DFT results

Within r2SCAN meta-GGA, Cs2LiAsO3 (P2_1/m) is found to have a formation energy of -1.8 eV/atom.

Within r2SCAN meta-GGA, Ca6Mg2O (Fm-3m) is found to have a density of 1.89 g/cm³, an energy above competing phases of 68 meV/atom, a cohesive energy of 2.78 eV/atom and a states at Fermi level of 0.87 per eV per atom.

sodium tin tribromide (R3c) was studied in r2SCAN+rVV10 (remark: without LO-TO splitting), where its highest zone-center phonon equals 177 cm-1.

Within r2SCAN meta-GGA, ZrTa2O7 (C2) (temperature: 300) is found to have a lattice thermal conductivity along c at 300 K by the Boltzmann equation in r2SCAN of 4.03 W/(m K).